iron(III) niobate (space group C2/m, No. 12), (010) slab; r2SCAN+U; E_surf 0.86 J/m²
NaLa2BiSeS (space group R3m), (0001) surface; r2SCAN+rVV10 (remark: may be polar); E_surf 0.56 J/m²
Al2GeTe (space group I-42d, No. 122), (102) slab; r2SCAN+rVV10; E_surf 0.83 J/m²
iron trigallide (space group P42/mnm, No. 136), (212) slab, no spin; r2SCAN (remark: may be polar); E_surf 1.52 J/m²